orthorhombic SrTaNO<sub>2</sub> (space group Pmm2); GGA-PBE (remark: doubtful: it includes the strain energy of another functional's geometry); formation energy per atom -2.34 eV atom⁻¹
orthorhombic Pb<sub>2</sub>TiNbO<sub>6</sub> (space group Amm2); optB86b-vdW (remark: doubtful: it includes the strain energy of another functional's geometry); formation energy per atom -2.36 eV atom⁻¹
trigonal TaWMoS<sub>6</sub> (space group P3m1); DFT-LDA (remark: doubtful: it includes the strain energy of another functional's geometry); formation energy per atom -1.11 eV atom⁻¹
BaSrF2Br2 (space group R-3m); PET-MAD-S 1.6 (machine-learned potential); formation energy per atom -3.18 eV atom⁻¹
NaZnP (space group P4/nmm); r²SCAN; formation energy per atom -0.53 eV atom⁻¹
monoclinic PbCdTe<sub>2</sub> (space group Cm); r²SCAN+rVV10; formation energy per atom -0.33 eV atom⁻¹
Hg2ZnSSe2 (space group Cm); MACE-MPA-0 (machine-learned potential); formation energy per atom -0.36 eV atom⁻¹
orthorhombic indium oxide bromide (space group Fddd); SevenNet-0+D3(BJ) (machine-learned potential); formation energy per atom -1.09 eV atom⁻¹
vacancy-ordered double perovskite Cs2SnCl6 (space group Fm-3m); r²SCAN+rVV10 (remark: doubtful: it includes the strain energy of another functional's geometry); formation energy per atom -1.87 eV atom⁻¹
monoclinic Ti<sub>3</sub>Se<sub>2</sub>O<sub>4</sub> (space group C2); GGA-PBE; formation energy per atom -2.28 eV atom⁻¹
monoclinic Cs<sub>4</sub>TlF<sub>5</sub> (space group C2/m); SevenNet-l3i5 (machine-learned potential); formation energy per atom -2.49 eV atom⁻¹
tetragonal Ga<sub>3</sub>As<sub>2</sub>P (space group I-4m2); r²SCAN; formation energy per atom -0.47 eV atom⁻¹
YScInN3 (space group Cm); DFT-LDA (remark: doubtful: it includes the strain energy of another functional's geometry); formation energy per atom -1.47 eV atom⁻¹
SrBaDySbO6 (space group F-43m); GGA-PBE; formation energy per atom -2.62 eV atom⁻¹
V2NbMoO8 (space group Pm); GGA-PBEsol (remark: doubtful: it includes the strain energy of another functional's geometry); formation energy per atom -2.37 eV atom⁻¹
orthorhombic BaCd<sub>2</sub>S<sub>3</sub> (space group Cmmm); PBE+D3; formation energy per atom -1.00 eV atom⁻¹
tetragonal Pb<sub>5</sub>S<sub>2</sub>Se<sub>2</sub>Te (space group I4mm); GGA-PBEsol; formation energy per atom -0.48 eV atom⁻¹
rhombohedral Pb<sub>2</sub>NBr (space group R-3m); PET-MAD-S 1.6 (machine-learned potential); formation energy per atom -0.13 eV atom⁻¹
PbNaO2 (space group P4/mmm); GGA-PBE; formation energy per atom -1.14 eV atom⁻¹
InSc2N3 (space group I4/mmm); PET-MAD-S 1.6 (machine-learned potential); formation energy per atom -1.44 eV atom⁻¹
stannite Cu2HgSiTe4 (space group I-42m); GGA-PBE (remark: doubtful: it includes the strain energy of another functional's geometry); formation energy per atom -0.12 eV atom⁻¹
trigonal BaZn<sub>2</sub>P<sub>2</sub> (space group P-3m1); PET-OMat-S (machine-learned potential); formation energy per atom -0.65 eV atom⁻¹
beta-quartz silicon(IV) oxide; r²SCAN (remark: doubtful: it includes the strain energy of another functional's geometry); formation energy per atom -3.04 eV atom⁻¹; vs observed: SiO2 (α-quartz, P3121): formation enthalpy = -217.75 kcal/mol (298 K, fluorine bomb calorimetry)
trigonal Cd<sub>6</sub>SeS<sub>2</sub>Te<sub>3</sub> (space group P31m); r²SCAN+SOC; formation energy per atom -0.64 eV atom⁻¹
tetragonal PbGa<sub>2</sub>Te<sub>4</sub> (space group I-4m2); GGA-PBEsol; formation energy per atom -0.05 eV atom⁻¹
NbSeTe, atomically thin sheet; PET-OMat-S (machine-learned potential); formation energy per atom -0.63 eV atom⁻¹
trigonal Li<sub>4</sub>V<sub>5</sub>O<sub>12</sub> (space group P-3); PBE+U; formation energy per atom -2.44 eV atom⁻¹
tetragonal Li<sub>2</sub>SrTa<sub>2</sub>Te<sub>7</sub> (space group I4/mmm); MACE-MPA-0 (machine-learned potential); formation energy per atom -0.51 eV atom⁻¹
orthorhombic Pb<sub>4</sub>Se<sub>3</sub>Te (space group Imm2); GGA-PBE (remark: doubtful: it includes the strain energy of another functional's geometry); formation energy per atom -0.41 eV atom⁻¹
triclinic HfTa<sub>2</sub>Nb<sub>2</sub>C<sub>5</sub> (space group P1), P1 order; GGA-PBEsol; formation energy per atom -0.74 eV atom⁻¹
HgCdS2 (space group Cm); PET-OMAD-S (machine-learned potential); formation energy per atom -0.41 eV atom⁻¹
Pb2Cd2CuAu (space group F222); SevenNet-l3i5 (machine-learned potential); formation energy per atom -0.03 eV atom⁻¹